[r2SCAN] 3C-SiC (F-43m, no. 216), rhodium-on-silicon substitution (Rh_Si), net spin 1 μB at charge 0 and 2 μB at charge -1 (remark: one charge would lose its carrier to a band; this method missed its lab check): (0/-1) thermodynamic transition level above the valence band edge = 1.82 eV, (0/-1) thermodynamic transition level below the conduction band edge = -0.10 eV
[HISS] Si, substitutional nitrogen atom complexed with carbon at an interstitial site (N_Si–C_i), net spin 1 μB at charge 0 and 0 μB at charge -1 (remark: this method missed its lab check): (0/-1) thermodynamic transition level above the valence band edge = 1.31 eV, (0/-1) thermodynamic transition level below the conduction band edge = 0.12 eV